Calculated properties

formula, case, method, result
Cl:Si0.5Ge0.5(100)-2×1 with one terminal Cl on each of the two atoms of every dimer, "recoil ejection of GeCl from the surface, kick along the outward normal to the group GeCl as a whole, which has 2 Ge-Ge and 1 Ge-Si bonds to the surface and whose Ge lies 2.05 Å below the highest atom, 1.22 nm² cell at 0 K, one trajectory after a recoil of 7.011 eV", r2SCAN molecular dynamics, restoring force on the GeCl group at t = 15.48 fs 2.91 eV/Å; restoring force on the GeCl group at t = 31.81 fs 3.81 eV/Å; restoring force on the GeCl group at t = 50.45 fs 1.97 eV/Å; restoring force on the GeCl group at t = 76.58 fs 1.02 eV/Å; restoring force on the GeCl group at t = 100.43 fs 0.99 eV/Å; restoring force on the GeCl group at t = 132.23 fs 0.93 eV/Å
Ge(100)-2×1 fully covered by Cl-Ge-Ge-Cl dimers, "recoil ejection of GeCl from the surface, GeCl group with 3 Ge–Ge bonds to the solid and its Ge at 2.03 Å below the outermost atom, launched as a whole with 6.496 eV along the outward normal, 1.28 nm² surface cell, T = 0 K, single trajectory", r2SCAN molecular dynamics, restoring force on the GeCl group at t = 168.67 fs 0.71 eV/Å; restoring force on the GeCl group at t = 213.33 fs 0.32 eV/Å